Calculated properties

crystal  space group  system  functional  remark  result  experiment
In  #229  (1 1 0) face, film thickness 13.1 Å  PW91  doubtful: it includes the strain energy of another functional's geometry  surface energy per unit area 0.29 J/m²  In (I4/mmm): mean surface energy 0.63 J/m² (generally measured just below melting point)
Al4AsSb3  #8  (0 1 0) face, film thickness 10.7 Å  PBEsol  -  computed VBM–CBM gap 0.46 eV  -
In6PAs3Sb2  #156  Cd replacing In (site 1 of 6), 1 out of 18  AM05  doubtful  total spin magnetic moment of the cell 0.003 μB; largest single-site spin moment (m_max) 0.000 μB  -
MgZnO2  P3m1  (11-20) surface, 8.2 Å film  LDA  -  conduction band minimum below the vacuum level 4.07 eV  -